First-principles data

| crystal | symmetry | case | functional | remark | result |
|---|---|---|---|---|---|
| LiRuPdIn | F-43m | - | HSE06 | - | E_f -0.20 eV/atom |
| IrPtW2 | No. 25 | - | r²SCAN | - | λep 0.323; 300 K electron mean free path 8.780 nm |
| 1T-VSe2 | P-3m1 | +2% uniaxial strain along [0001], other dimensions held | rVV10 | without LO-TO splitting | highest Γ-point phonon frequency 308 cm⁻¹ |
| BaMo2O8Sr | No. 6 | - | HSE06 | - | highest Gamma-point phonon wavenumber of the calculated cell 957.2 cm⁻¹; ΔE_mix vs. P21/m BaMoO4 and P21/m SrMoO4 10.20 meV atom⁻¹ |
| LiSnF3 | R3m | - | r²SCAN | - | density ρ 4.633 g/cm^3; avg. NN distance rNN 1.970 Å |
| HgPb2S5Sn2 | No. 8 | +1.5% biaxial strain in the (010) plane, other dimensions held | HSE06 | - | calculated bandgap 1.12 eV |
| KLiSe | No. 129 | - | PBEsol | - | G_Hill 16.27 GPa; E_VRH 40.47 GPa; C11 53.11 GPa; C12 10.20 GPa; C13 17.62 GPa; C33 39.74 GPa |
| O6Sb2Sn | No. 15 | - | PET-OMAD-S (machine-learned potential) | without LO-TO splitting | highest Γ-point phonon frequency 756 cm⁻¹ |